* antipolar o-ZrO2 (Pbca) with 6.25% Sc cation substitution compensated by 1.56% vacancies on the O sublattice, Zr30Sc2O63 SQS supercell, one configuration, matched to the polar phase's (001) plane at -3% biaxial strain, own lowest-energy orientation: r2SCAN (remark: not checked against measurements) energy relative to the polar Pca21 film -76.9 meV per formula unit